Calculated properties

We ran DFT-r2SCAN on tetragonal Ca1 Hg8(100) surface [I4/mmm] and found that its vacuum work function is 4.0 eV.

When orthorhombic Mn1 O3 Te1 [Pnma] is calculated with r2SCAN+U, the shear modulus G is 45 GPa and the modulus of elasticity in tension is 114 GPa.